We ran LAK on r2SCAN geometries on InGaZnO4 (R3m) with B on 6.25% of the Ga sites (7.7×10²⁰ cm⁻³) (crystal with Ga and Zn in separate layers, periodic array of neutral dopants, at the undoped r2SCAN lattice, site symmetry m, no spin-orbit coupling) (remark: not checked against measurements; the valence band edge is ill-defined) and found that its computed mean energy of the impurity band in the gap (above the valence band edge) is 0.24 eV, its computed bottom of the impurity band in the gap (above the valence band edge) is 0.22 eV, its computed top of the impurity band in the gap (above the valence band edge) is 0.27 eV, its filling of the impurity band in the gap is 100 %, its share on B of the impurity band in the gap is 0.0 % and its share on B's neighbors of the impurity band in the gap is 28 %.
We ran DFT (r2SCAN) on 4H-SiC (P63mc) doped with 7.6×10²⁰ cm⁻³ Pb (1.56% of the C sublattice) (periodic array of neutral dopants, site beside 4 Si (hexagonal), at the undoped r2SCAN lattice, site symmetry 3m, no spin-orbit coupling) (remark: not checked against measurements; another form is close in energy, and other methods may prefer it) and found that its computed mean energy of the impurity band in the gap (above the valence band edge) is 0.94 eV, its computed bottom of the impurity band in the gap (above the valence band edge) is 0.73 eV, its computed top of the impurity band in the gap (above the valence band edge) is 1.27 eV, its filling of the impurity band in the gap is 100 %, its share on Pb of the impurity band in the gap is 31 % and its share on Pb's neighbors of the impurity band in the gap is 21 %.